| Crystal | Symmetry | Case | Theory | Isotropic component of the boron-11 hyperfine interaction [MHz] | A_dip(¹¹B) (A∥ = A_iso + 2A_dip) [MHz] | e²qQ/h for ¹¹B [MHz] | net spin within the atom's Voronoi cell [electrons] |
|---|---|---|---|---|---|---|---|
| h-boron nitride | P6_3/mmc | carbon–carbon defect pair (C_{N}–C_{N}), at the measured lattice, charge -1, spin 1/2, about C2v symmetry, nucleus: B with 2 N at 1.45 to 1.46 Å and 1 C at 1.48 Å, 1.48 Å from the atom with the most spin, mean of 2 alike | PBEsol on HSE06 geometries | -7.98 | -1.80 | 3.79 | 0.038 |